| Crystal | Symmetry | Case | Method | net magnetic moment μ [μB/atom] |
|---|---|---|---|---|
| RhCu3 | Pmmm | on the lattice of AuCu3 | SCAN+rVV10 | 0.2 |